First-principles data

r2SCAN+rVV10 predicts that the reaction Si-H* + SiMe3(NMe2) → Si-SiMe3* + HNMe2 (SiMe3(NMe2) = (dimethylamino)trimethylsilane) on silicon (100)-(2×1) surface in which every dimer carries one OH group and one hydrogen atom (OH always on the same side of the row) (slab cell with a surface area of 1.18 nm²) has a length of the new Si-Si bond in the product of 2.37 Å.